## bare Ru(0001) surface, MoO2Cl2 adsorbed on a full inhibitor layer of (dimethylamino)trimethylsilane (bound by SiMe3(NMe2) → SiC5H14N* + ½ H2; 1.9 per nm²), less one molecule per cell,, cell footprint 1.57 nm²
r2SCAN+rVV10 results
closest approach of the molecule's Cl to any surface Ru atom: 2.42 Å
closest approach of the molecule's O to any surface Ru atom: 2.04 Å
closest approach of the molecule's Mo to any surface Ru atom: 2.44 Å
z(Mo, precursor) − z(top heavy atom, undisturbed layer): -2.3 Å
net Bader charge of the adsorbed molecule: -1.00 e